HSE06 on r²SCAN geometries run on amorphous InGaZnO4 generated with a cooling rate of 270 K/ps, O atom (bonded to 1 In, 1 Ga and 2 Zn; 2.74 Å from the defect) at an O vacancy (charge 0; the missing O was bonded to 1 Ga and 2 Zn; nearest metals Ga at 1.5 Å, Zn at 1.7 Å, Zn at 1.9 Å, Ga at 2.7 Å and Ga at 2.7 Å) (remark: such values missed their lab check; a learned potential made the glass; includes a lasting rearrangement of the glass) finished: ¹⁷O quadrupolar coupling constant C_Q = 3.18 MHz